Calculated properties

When BaNiO2 [Pmmm] is calculated with r2SCAN+U, the largest atomic moment is 1.58 μB, the magnetisation is 0.00 T and the lead of parallel spins over the best other order is -130 meV per magnetic atom.
When As2 Cr1 O7 [P21, No. 4] is calculated with r2SCAN, the density is 3.85 g/cm³, the energy above competing phases is 29 meV/atom and the cohesive energy is 4.39 eV/atom.
We ran r2SCAN linear response on Sr2VTcO6 [Cmmm] (transition: Curie) and found that its Curie-Weiss temperature by linear response is -810 K.
When Fe1 Lu2 O4 [I41/amd, No. 141] is calculated with r2SCAN+U, the density is 8.14 g/cm³ and the energy above competing phases is 127 meV/atom.
We ran HSEsol on Al1 Cd1 Ge1 N3 [P21, No. 4] and found that its computed least direct gap is 3.38 eV, its density is 5.94 g/cm³ and its energy above competing phases is 15 meV/atom.
We ran r2SCAN+U on F6 K2 Ni1 Zn1 [P4/mmm, No. 123] and found that its density is 4.02 g/cm³ and its energy above competing phases is 2 meV/atom.
When Cs1 F4 Ni1 [P4/n, No. 85] is calculated with r2SCAN+U (remark: the magnetic order is undecided), the net moment is 0.17 μB/atom.
We ran r2SCAN on FeCo2P6 [P21/c] and found that its volume is 12.8 Å³/atom.
We ran r2SCAN on Al4 H3 O15 P3 [C2/c, No. 15] and found that its net moment is 0.00 μB/atom.
We ran r2SCAN on Cu1 Na4 O6 Te1 [C2/m, No. 12] and found that its energy of formation is -1.55 eV/atom.
We ran r2SCAN on F9 Ir2 [P1, No. 1] (remark: the magnetic order is undecided) and found that its largest atomic moment is 0.63 μB, its magnetisation is 0.23 T, its size of the spin polarisation at Fermi level is 100 % and its lead of parallel spins over the best other order is 1 meV per magnetic atom.
When orthorhombic AIS is calculated with r2SCAN, averaged at 300 K, the mean hole mass is 1.13 mₑ.
We ran r2SCAN on Co1 F6 Li1 Pd1 [C2/m, No. 12] (remark: the magnetic order is undecided) and found that its largest atomic moment is 2.72 μB, its magnetisation is 0.00 T and its lead of parallel spins over the best other order is -1 meV per magnetic atom.
We ran r2SCAN on Bi2 Mn5 O12 [R-3, No. 148] and found that its density is 6.15 g/cm³, its energy above competing phases is 86 meV/atom and its cohesive energy is 4.69 eV/atom.
In experiments on CsInSn2S6 (trigonal), the density is 3.681 g/cm³ (calculated from X-ray cell). When CsInSn2S6 [C2/m] is calculated with PBE, the density is 3.51 g/cm³, the energy above competing phases is -37 meV/atom and the cohesive energy is 3.43 eV/atom.
We ran PBE0 on Cr1 F6 Fe1 [R-3, No. 148] and found that its largest atomic moment is 4.14 μB, its magnetisation is 0.23 T and its lead of parallel spins over the best other order is -14 meV per magnetic atom.